Simulation summary

Calculations on a K16Hg5Te8(1 0 0) slab [No. 123] with r²SCAN yield an E_surf of 0.24 J/m². Calculations on the (0001) surface of V5B12 [R-3m] with r²SCAN yield an E_surf of 3.42 J/m². With r²SCAN, we obtain for a Ca5Bi2Mg2TeI6(10-17) slab [No. 156] an E_surf of 0.24 J/m². Calculations on the (1 -1 0) surface of Sr2CuO2(O2) [No. 2] with r²SCAN+U+rVV10 yield an E_surf of 0.83 J/m². With r²SCAN, we obtain for the (130) surface of LiAl2TaW2N6 [C2221] an E_surf of 2.65 J/m². With GGA-PBEsol, we obtain for a ZrZn2Al(0 0 1) slab [No. 123] an E_surf of 1.79 J/m². Calculations on the (331) surface of IrPd6Au2Zn9 [Cmmm] with r²SCAN yield an E_surf of 1.24 J/m². With r²SCAN, we obtain for a NaCu4Zn5Sn2(1 0 1) slab [No. 127] an E_surf of 0.77 J/m². Calculations on the (100) surface of Ta2WCo3Ga2As [C222] (no spin) with r²SCAN yield an E_surf of 2.82 J/m². Calculations on a NaTaTe2(20-21) slab [No. 194] with r²SCAN (remark: perhaps lowered by a distortion) yield an E_surf of 0.35 J/m². With r²SCAN+rVV10, we obtain for an In8As7NS32(1 0 0) slab [No. 81] an E_surf of 0.40 J/m². With r²SCAN, we obtain for a W2Mo2C3O2(10-14) slab [No. 166] an E_surf of 3.21 J/m².